Calculated properties

Task: estimate the G0W0@ωB97X-D3(BJ)//ωB97X-D3(BJ) result for gaseous BH(OtBu) (name: (tert-butoxo)hydridoboron) (remark: not checked against measurements).
Answer: binding energy of occupied level 1 counted down from the HOMO, degenerate levels counted once 7.7 eV, binding energy of occupied level 2 counted down from the HOMO, degenerate levels counted once 11.7 eV, binding energy of occupied level 3 counted down from the HOMO, degenerate levels counted once 11.9 eV, binding energy of occupied level 4 counted down from the HOMO, degenerate levels counted once 12.1 eV, binding energy of occupied level 5 counted down from the HOMO, degenerate levels counted once 13.0 eV and binding energy of occupied level 6 counted down from the HOMO, degenerate levels counted once 13.2 eV

Task: estimate the G0W0@ωB97X-D3(BJ)//ωB97X-D3(BJ) result for gaseous Ge(O)Me2 (name: dimethyloxogermanium).
Answer: binding energy of occupied level 1 counted down from the HOMO, degenerate levels counted once 9.4 eV, binding energy of occupied level 2 counted down from the HOMO, degenerate levels counted once 10.2 eV, binding energy of occupied level 3 counted down from the HOMO, degenerate levels counted once 11.3 eV, binding energy of occupied level 4 counted down from the HOMO, degenerate levels counted once 12.2 eV, binding energy of occupied level 5 counted down from the HOMO, degenerate levels counted once 15.0 eV and binding energy of occupied level 6 counted down from the HOMO, degenerate levels counted once 15.3 eV

Task: estimate the G0W0@ωB97X-D3(BJ)//ωB97X-D3(BJ) result for gaseous CdBr2 (name: cadmium dibromide).
Answer: binding energy of occupied level 1 counted down from the HOMO, degenerate levels counted once 10.7 eV

Task: estimate the G0W0@ωB97X-D3(BJ)//ωB97X-D3(BJ) result for gaseous BMe2(OH) (name: hydroxydimethylborane).
Answer: binding energy of occupied level 1 counted down from the HOMO, degenerate levels counted once 11.2 eV, binding energy of occupied level 2 counted down from the HOMO, degenerate levels counted once 12.8 eV, binding energy of occupied level 3 counted down from the HOMO, degenerate levels counted once 12.9 eV, binding energy of occupied level 4 counted down from the HOMO, degenerate levels counted once 13.6 eV, binding energy of occupied level 5 counted down from the HOMO, degenerate levels counted once 13.8 eV and binding energy of occupied level 6 counted down from the HOMO, degenerate levels counted once 14.8 eV